Simulation summary

MgAl2S4 [Pnma] (at 300 K) was studied in r2SCAN, where its median mean free path of heat-carrying phonons equals 33 nm, its median v_g of heat-carrying phonons equals 3.6 km s⁻¹ and its median relaxation time τ of the heat carriers equals 7.9 ps. Within r2SCAN, Pr4O4(PO4)Cl [#31] is found to have an upper limit of the phonon spectrum of 1075 cm⁻¹, an average phonon frequency of 348 cm⁻¹, a Debye temperature θ_D from the average phonon frequency of 668 K, a widest phononic band gap of 339 cm⁻¹, a zero-point vibrational energy of 64.8 meV per atom and a constant-volume specific heat (Cv, 298 K) of 0.356 J/(g K).